AsSeS [#4] by r2SCAN+rVV10 => mean energy of the filled sulfur 3p states measured from the valence band edge -3.18 eV
KAsSeS [#9] by r2SCAN+rVV10 => mean energy of the filled selenium 4p states measured from the valence band edge -2.09 eV, per-atom electron population of the occupied S(3p) states 4.8, mean energy of the filled sulfur 3p states measured from the valence band edge -1.62 eV